Simulation summary

single interstitial Ir atom in a-SiBCN:H with 8% H, charge q = -1, E_F − E_VBM = E_g/2, mean of the per-cell minimum-energy sites
functional: r2SCAN+rVV10 on r2SCAN geometries
remark: not checked against measurements; the glass is a bond-switching model; the guest binds to a flaw of the glass in some cells; the glass settled further in some cells
solution energy with respect to elemental bulk Ir: -0.14 eV
solution energy relative to a free Ir atom: -7.72 eV

(111)-oriented germanium in which every top surface atom carries one H atom, etch step (*Ge)GeH2F + HF(g) → *GeH + GeH2F2(g) (HF breaking the last Ge-Ge back bond), simulation box with 1.25 nm² in-plane area
functional: r2SCAN+rVV10
Ge-F distance at the transition state (a bond that the reaction forms): 2.05 Å
Ge-H distance at the transition state (a bond that the reaction forms): 1.77 Å
fluorine–hydrogen separation in the transition state for the bond that breaks: 1.36 Å
TS bond distance of the Ge–Ge bond cleaved in the reaction: 2.79 Å
TS imag. freq. (lower limit): 895 1/cm